Calculations on amorphous B0.58Al0.42O1.5 with r²SCAN+rVV10 (remark: a learned potential made the glass) yield a harmonic lattice specific heat C_V at 100 K of 0.289 kJ/(kg K), a harmonic lattice specific heat C_V at 150 K of 0.457 kJ/(kg K), a harmonic lattice specific heat C_V at 200 K of 0.606 kJ/(kg K), a harmonic lattice specific heat C_V at 250 K of 0.735 kJ/(kg K), a harmonic lattice specific heat C_V at 300 K of 0.844 kJ/(kg K) and a harmonic lattice specific heat C_V at 400 K of 1.01 kJ/(kg K). With DFT-r2SCAN, we obtain for amorphous Si0.64C0.17N0.11O0.08 (2.235 g/cm3) (remark: a learned potential made the glass) a DC dielectric constant of 11.798. With DFT-r2SCAN, we obtain for amorphous Co0.45Fe0.18Sc0.15B0.22 (remark: a learned potential made the glass) a harmonic lattice specific heat C_V at 500 K of 0.514 kJ/(kg K) and a harmonic lattice specific heat C_V at 600 K of 0.523 kJ/(kg K). With DFT-r2SCAN, we obtain for amorphous Si75Ca25 oxynitride with 32% N (remark: a learned potential made the glass) a DC dielectric constant of 8.050.